Computed values

r2SCAN+rVV10 run on Ni3TiSb4 (P-3m1, no. 164) finished: total magnetic moment per atom = 0.00 μ_B/atom
DFT-r2SCAN run on Sn2Co2Ge (P-4c2, no. 116) finished: total magnetic moment per atom = 0.39 μ_B/atom
DFT-PBEsol run on CuNi4 (R-3m, no. 166) (remark: the magnetic order is undecided) finished: total magnetic moment per atom = 0.44 μ_B/atom
r2SCAN+U+rVV10 run on MnFeO3H (Pnnm, no. 58) finished: total magnetic moment per atom = 0.00 μ_B/atom
DFT-r2SCAN run on BiSnCl5 (P-1) finished: total magnetic moment per atom = 0.00 μ_B/atom
DFT-r2SCAN run on SnCoSc (P4/nmm, no. 129) finished: total magnetic moment per atom = 0.00 μ_B/atom
DFT-r2SCAN run on Al2Ru3MnZr6O2 (R-3m, no. 166) finished: total magnetic moment per atom = 0.00 μ_B/atom
vdW-DF3-opt2 run on RhSbTe2S (Pnma, no. 62) finished: total magnetic moment per atom = 0.00 μ_B/atom
DFT-r2SCAN run on PtZnBaTe3 (Cmc2_1, no. 36) finished: total magnetic moment per atom = 0.00 μ_B/atom
r2SCANh run on Fr2Nd2MgCdPo6 (Amm2) (remark: 4f moments left out) finished: total magnetic moment per atom = 0.00 μ_B/atom
DFT-r2SCAN run on Fe2CaN3 (Cmc2_1, no. 36) finished: total magnetic moment per atom = 0.00 μ_B/atom
DFT-r2SCAN run on ZnPdNa (Pmmm, no. 47) finished: total magnetic moment per atom = 0.00 μ_B/atom
DFT-r2SCAN run on Li3BP2O8 (C2/c) finished: total magnetic moment per atom = 0.00 μ_B/atom
r2SCAN+rVV10 run on sulfur monoxide (P2_12_12_1, no. 19) finished: total magnetic moment per atom = 0.00 μ_B/atom
r2SCAN+rVV10 run on ZnHg2O3 (P2_1, no. 4) finished: total magnetic moment per atom = 0.00 μ_B/atom
r2SCAN+rVV10 run on Y2GeTe4 (R-3m, no. 166) finished: total magnetic moment per atom = 0.00 μ_B/atom
DFT-r2SCAN run on Ru2Cr (Cmcm, no. 63) finished: total magnetic moment per atom = 0.00 μ_B/atom
DFT-r2SCAN run on HfMnN2 (I4_1/amd, no. 141) finished: total magnetic moment per atom = 1.12 μ_B/atom
r2SCAN+rVV10 run on InSb (Pnnm) finished: total magnetic moment per atom = 0.00 μ_B/atom
r2SCAN+rVV10 run on BF6P (Pna2_1, no. 33) finished: total magnetic moment per atom = 0.00 μ_B/atom
DFT-r2SCAN run on Fe8MnZn3S16 (P-42_1c, no. 114) finished: total magnetic moment per atom = 0.18 μ_B/atom
r2SCAN+U+rVV10 run on Cr2AuSbO4 (R-3m, no. 166) (remark: the magnetic order is undecided) finished: total magnetic moment per atom = 0.00 μ_B/atom
DFT-r2SCAN run on Fe9Si (P4/mmm) (remark: the magnetic order is undecided) finished: total magnetic moment per atom = 2.28 μ_B/atom
DFT-r2SCAN run on Fe3Mn3Si2P (P-62m, no. 189) finished: total magnetic moment per atom = 1.55 μ_B/atom